DFT results

formula & case & method & remark & axial hyperfine parameter b of ⁹¹Zr (defined by A∥ = a + 2b) [MHz] \\
\hline
baddeleyite (ZrO$_2$) & complex formed by a substitutional Si impurity at the Zr site and interstitial O, charge +1, spin 1/2, about C1 symmetry, nucleus: Zr with 8 O at 2.04 to 2.71 Å, 2.71 Å from the atom with the most spin & PBEsol on HSE06 geometries & the isotropic part lacks core polarization & 0.39 \\